{"compound": "F", "space_group": "Cmce", "method": "PET-MAD-S 1.6+D3(BJ) (machine-learned potential)", "remark": "doubtful: it relaxed to a cell whose proportions differ from the given one's by over 8%", "mean atomic volume [Å3/atom]": 14}
{"compound": "TaTi2C (tantalum titanium carbide)", "space_group": "Cmmm", "method": "TASK", "DOS within ~0.2 eV of E_F [states/eV per atom]": 0.636, "average band velocity magnitude at E_F [10⁵ m/s]": 2.938}
{"compound": "AlIn4N3Sb2", "space_group": "Cm", "method": "HSE06", "mean atomic volume [Å3/atom]": 20}
{"compound": "VAg2PO6", "space_group": "C2/m", "system": "under biaxial strain of +1% in the (100) plane", "method": "HSE06", "longest V bond length in the first coordination shell [Å]": 1.675, "lattice strain perpendicular to the (100) planes [%]": -0.614}
{"compound": "hexagonal close-packed Ni", "system": "under biaxial strain of -2% in the (10-10) plane", "method": "r2SCAN", "lowest zone-center optical phonon frequency (negative if imaginary) [cm^-1]": 103.2}
{"compound": "La3RuSn intermetallic", "space_group": "Pm-3m", "system": "external pressure of 2 GPa", "method": "SCAN", "mean atomic volume [Å3/atom]": 31}
{"compound": "TaSeS", "space_group": "R3m", "system": "R3m order with 15% unlike pairs", "method": "MACE-MPA-0 (machine-learned potential)", "remark": "doubtful: it includes the strain energy of another functional's geometry", "ΔE_f [eV per atom]": -0.9}
{"compound": "Y2Mn2Ga2B (yttrium manganese gallium boride)", "space_group": "C2/m", "system": "under biaxial strain of -0.5% in the (100) plane", "method": "r2SCAN", "DOS within ~0.2 eV of E_F [states/eV per atom]": 0.569, "E_strain [meV/atom]": 0.550, "⟨σ_∥⟩ (tension positive) [GPa]": -1.081}
{"compound": "AlGeNO2", "space_group": "Imma", "method": "TM", "mean atomic volume [Å3/atom]": 9}
{"compound": "C6H18Cr2N12", "space_group": "R-3", "system": "external pressure of 4 GPa", "method": "TASK", "highest spin magnetic moment among all atomic sites [μB]": 3.165}
{"compound": "RuTi2O6 (ruthenium titanium oxide)", "space_group": "P312", "system": "(0001) plane strained biaxially by +1.5%, remaining dimensions unchanged", "method": "mBEEF", "magnetic moment per atom [μB per atom]": 0.2}
{"compound": "C5H9NO3S", "space_group": "P1", "system": "external pressure of 3 GPa", "method": "optB88-vdW", "computed energy gap [eV]": 3.8}
{"compound": "Fe9Co2Ni intermetallic", "space_group": "P4/mmm", "method": "LDA", "mean atomic volume [Å3/atom]": 11}
{"compound": "Nb8Fe intermetallic", "space_group": "I4/mmm", "method": "MACE-MPA-0 (machine-learned potential)", "elastic stiffness c44 [GPa]": 18.48, "Poisson's ratio (Hill)": 0.415, "isotropic aggregate V_P [km/s]": 5.215, "transverse wave speed c_T in a polycrystalline solid [km/s]": 1.986, "Debye temperature from elastic constants [K]": 258.9}
{"compound": "Ag3BiSe4 (silver bismuth selenide)", "space_group": "C2/m", "method": "r2SCAN", "computed energy gap [eV]": 0.0}
{"compound": "C15 Co2Zr", "system": "under biaxial strain of +1% in the (001) plane", "method": "r2SCAN", "lowest zone-center optical phonon frequency (negative if imaginary) [cm^-1]": 111.2}
{"compound": "InAlB2As4", "space_group": "I-42m", "method": "MACE-MPA-0 (machine-learned potential)", "remark": "without LO-TO splitting", "maximum zone-center phonon frequency (no LO-TO splitting) [cm^-1]": 390}
{"compound": "GaBr2", "space_group": "Cm", "method": "r2SCAN+rVV10", "hole eff. mass (directional harmonic avg.) [m_0]": 0.682}
{"compound": "Ga6InN3As4", "space_group": "R3m", "method": "r2SCAN", "mean atomic volume [Å3/atom]": 18}
{"compound": "TiMoGe", "space_group": "Pnma", "system": "at 7.5 GPa", "method": "HSE06", "DOS within ~0.4 eV of E_F [states/eV per atom]": 0.351}
{"compound": "MgCd2Zn2O5 (magnesium cadmium zinc oxide)", "space_group": "I-4m2", "method": "MACE-MPA-0 (machine-learned potential)", "Hill shear modulus [GPa]": 29.97, "Young's modulus E in the Hill approximation [GPa]": 82.17, "elastic stiffness c11 [GPa]": 163.5, "elastic stiffness c12 [GPa]": 57.51, "elastic stiffness c13 [GPa]": 95.94, "elastic stiffness c33 [GPa]": 129.2}
{"compound": "Co8ZnInAl6 intermetallic", "space_group": "Fmmm", "method": "PBEsol", "mean atomic volume [Å3/atom]": 12}
{"compound": "CaY2O4 (calcium yttrium oxide)", "space_group": "Fd-3m", "method": "PBEsol", "density [g/cm³]": 4.306, "mean nearest-neighbour distance [Å]": 2.271, "unit-cell parameter a [Å]": 9.545, "⟨d⟩ from the Y site to its 6 NNs [Å]": 2.269}
{"compound": "AgPt7", "space_group": "R-3m", "method": "r2SCAN", "DOS within ~0.2 eV of E_F [states/eV per atom]": 1.488}